DFT results

cubic K₂DyNpO₆ (space group Fm3̄m) by HSE06 (remark: 4f levels left out) => computed bandgap 3.10 eV
tetragonal Ba₃Ce₂O₅F₂ (space group I4/mmm) by HSE06 => computed bandgap 1.49 eV
monoclinic AgInHfTe₃ (space group P2₁/m) by HSE06 => computed bandgap 0.45 eV
BiAlS2 (space group P2/c) by HSE06 => computed bandgap 0.00 eV